The band of the Si-O stretch of OH bonded to Hf and Si (one mode per cell) at the reacting site before the step O-HfBr3* + H2S → O-HfBr2(SH)* + HBr (earlier: HfBr4 binds at O-H and loses Br as HBr) on α-cristobalite SiO₂(101) with a single-silanol density of 4.9 nm⁻² (cell area 1.6 nm²) was studied in GGA-PBEsol (remark: not checked against measurements; less sure, as it couples to atoms that were held; rough, from few k-points), where its IR intensity per cell summed over both in-plane directions equals 290 km/mol.